compound	space group	case	functional	remark	result
MoV3	-	(100) slab, ~9 Å slab cut parallel to {100} of the cubic parent structure, with Nb occupying the outermost V sites	PBEsol	-	near-Fermi-level density of states (DOS, window half-width ≈ 0.2 eV) 1.185 states/eV per atom
CoPtGe	P3m1	(11-20) face, thickness t = 6.1 Å	BEEF-vdW	-	near-Fermi-level density of states (DOS, window half-width ≈ 0.2 eV) 0.839 states/eV per atom; spin polarization near EF -41.44 %; maximum local spin moment 1.677 μB
Ag2RhSr4	C2/m	(110) face, thickness t = 4.4 Å	HSE12	-	near-Fermi-level density of states (DOS, window half-width ≈ 0.2 eV) 0.367 states/eV per atom
Zr2Co2Al	Immm	-	LDA	-	near-Fermi-level density of states (DOS, window half-width ≈ 0.2 eV) 0.957 states/eV per atom
ordered Nb2CSi0.5Ge0.5	P-6m2	(11-20) face, thickness t = 4.8 Å	r2SCAN	-	near-Fermi-level density of states (DOS, window half-width ≈ 0.2 eV) 0.356 states/eV per atom
RhIr2	P-3m1	(0001) face, thickness t = 19.8 Å	HSEsol	-	near-Fermi-level density of states (DOS, window half-width ≈ 0.2 eV) 0.884 states/eV per atom
Ni2TaTe2	Pnma	atomically thin sheet, 1 monolayer	r²SCAN+rVV10	-	near-Fermi-level density of states (DOS, window half-width ≈ 0.2 eV) 0.471 states/eV per atom
PdIrNb2	P4/mmm	-	HSE06	-	near-Fermi-level density of states (DOS, window half-width ≈ 0.2 eV) 0.626 states/eV per atom; average Fermi velocity 6.080 10⁵ m/s
CuAg6Au5	Immm	(001) face, thickness t = 6.0 Å	HSE06	doubtful	near-Fermi-level density of states (DOS, window half-width ≈ 0.2 eV) 0.303 states/eV per atom
Ru2Ta	I41/amd	(001) face, thickness t = 6.0 Å	BEEF-vdW	-	near-Fermi-level density of states (DOS, window half-width ≈ 0.2 eV) 1.046 states/eV per atom
SnAu3Mg2Sr3	Amm2	(010) face, thickness t = 6.7 Å	HSE12s	-	near-Fermi-level density of states (DOS, window half-width ≈ 0.2 eV) 0.507 states/eV per atom
Ga2Ru3V3	R3m	(11-20) face, thickness t = 10.5 Å	vdW-DF3-opt2	-	near-Fermi-level density of states (DOS, window half-width ≈ 0.2 eV) 0.878 states/eV per atom
SmNaTe2	R-3m	(11-20) face, thickness t = 4.5 Å	PBEsol	-	near-Fermi-level density of states (DOS, window half-width ≈ 0.2 eV) 2.276 states/eV per atom; spin polarization near EF 95.86 %; maximum local spin moment 5.450 μB
CoCaSi	P4/nmm	(100) face, thickness t = 5.8 Å	PBEsol	-	near-Fermi-level density of states (DOS, window half-width ≈ 0.2 eV) 0.641 states/eV per atom
BaAgZn2	R3m	(11-20) surface, 11.2 Å film	r2SCAN	-	near-Fermi-level density of states (DOS, window half-width ≈ 0.2 eV) 0.654 states/eV per atom
PdHf2Ge2	P4/mbm	-	r2SCAN	-	near-Fermi-level density of states (DOS, window half-width ≈ 0.2 eV) 0.372 states/eV per atom